First-principles data

Crystal & System & Method & Remark & Result \\
\hline
Sc,F-codoped polar orthorhombic Hf$_{0.5}$Zr$_{0.5}$O$_2$ (Pca2₁) with Sc on 6.25% of cation sites and F on 3.12% of anion sites & stress-free, one quasi-random Hf15Zr15Sc2O62F2 cell & DFT-HSE06 & not checked against measurements & calculated band gap E$_g$ (counting any defect levels) 5.71 eV \\
rutile TiO$_2$ supercell (8 formula units) containing 2 interstitial H plus 1 Ba substituting for Ti & lowest arrangement found, stress-free, space group Cm & DD-PBE0 on r²SCAN+rVV10 geometries & not checked against measurements; the rutile cell is partly reconstructed & calculated band gap E$_g$ 4.26 eV \\
wurtzite Al0.67Sc0.33N with Ge on 6.25% of the cation sites and compensating vacancies on 2.08% of the cation sites & stress-free, one quasi-random Al28Sc16Ge3N48 cell, lowest unconstrained path found for polarization reversal in 48 formula units & HSE06 on r²SCAN+rVV10 geometries & - & calculated band gap E$_g$ (at the transition state) 3.71 eV \\
polar orthorhombic (Pca21) ZrO2 with Si on 3.12% of the cation sites & stress-free, one quasi-random Zr31SiO64 cell, lowest unconstrained path found for polarization reversal in 32 formula units & HSE06 on r²SCAN+rVV10 geometries & - & calculated band gap E$_g$ (at the transition state) 5.51 eV \\
ZrO$_2$:Er (Pca2₁, 6.25% cation-site substitution, 1.56% of O sites vacant for charge balance) & stress-free, one quasi-random Zr30Er2O63 cell & DFT-HSE06 & not checked against measurements; 4f levels left out & calculated band gap E$_g$ (counting any defect levels) 4.91 eV \\
monoclinic P21/c HfO$_2$ with 12.5% cation-site Sc doping and 3.12% of O sites vacant for charge compensation & clamped to the polar phase's (001) plane at +2% biaxial strain, in its own lowest orientation, one quasi-random Hf28Sc4O62 cell & DFT (LDA) & not checked against measurements & calculated band gap E$_g$ (counting any defect levels) 3.45 eV \\
HfO$_2$, polar orthorhombic phase (Pca21) & (011) film at +3% biaxial strain, lowest unconstrained path found for polarization reversal in 32 formula units & HSE06 on r²SCAN+rVV10 geometries & - & calculated band gap E$_g$ (at the transition state) 6.01 eV \\
cubic zinc-blende GaN with 33.3% of the cations substituted by Dy & stress-free, one quasi-random Ga32Dy16N48 cell & DFT-PBEsol & the same calculation in HSE06 missed its lab check; 4f levels left out & calculated band gap E$_g$ (counting any defect levels) 1.72 eV \\